## TlTeF₅ in Pm
PBEsol results
calculated density: 5.09 g/cm³

## SrPt2 in P63/mmc
r2SCAN results
E_f: -0.88 eV per atom